DFT results

delafossite LaCuO2 (R-3m), W substituting for La, 1 in 8
functional: PBEsol
substitutional energy: 7.4 eV